Calculated properties

With r²SCAN, we obtain for Cs2AgCu2Fe2TaSe8 in P2, no. 3 a cell volume per atom of 31.1 Å³/atom.
With r²SCAN, we obtain for Y4CoSi2 in I4/mmm, no. 139 a total magnetic moment per atom of 0.00 μB/atom.
With r²SCAN, we obtain for Sc3TiPd4Sb4 in P-43m, no. 215 a ΔEf of -0.99 eV atom⁻¹.
With r²SCAN, we obtain for Mn4Rh5C in P42/m a cell volume per atom of 13.3 Å³/atom.
With r²SCAN, we obtain for Zr5O3 in C2 a cell volume per atom of 15.7 Å³/atom.
Calculations on Cu2Ni2O5 in C2/m, no. 12 with r²SCAN+U yield a calculated VBM–CBM gap of 0.37 eV.
With r²SCAN, we obtain for CaBeSi in P4/nmm, no. 129 a cell volume per atom of 18.2 Å³/atom.
With r²SCAN, we obtain for Ca3Ti2VN6 in P-1, no. 2 a cell volume per atom of 13.1 Å³/atom.
Calculations on KBa5Hf4OsTcO18 in P2/m, no. 10 with r²SCAN yield a cell volume per atom of 13.9 Å³/atom.
Calculations on the (21-31) face of Bi3RhZrIr3O14 in R-3m, no. 166 with GGA-PBEsol yield a surface energy of 1.20 J m⁻².
Calculations on FeInHf2O6 in P21/c, no. 14 with r²SCAN+U yield a maximum local magnetic moment of 3.29 μB, a magnetisation μ0M of 0.00 T and a lowest energy among non-FM spin configurations, referenced to FM of -69 meV per magnetic atom.
Calculations on the (221) face of Rh2FeIn in Fm-3m, no. 225 with r²SCAN yield a surface energy of 1.89 J m⁻².